crystal; symmetry; system; method; remark; A_iso(¹⁷⁷Hf) [MHz]; axial part (A∥ − A_iso)/2 of the ¹⁷⁷Hf hyperfine tensor [MHz]
monoclinic HfO2; P21/c; Lu on Hf's site next to Zr on Hf's site, charge 0, spin 1/2, about C1 symmetry, nucleus: Hf with 7 O at 2.04 to 2.20 Å, 2.11 Å from the atom with the most spin; PBEsol on HSE06 geometries; the isotropic part lacks core polarization; -13.1; -0.36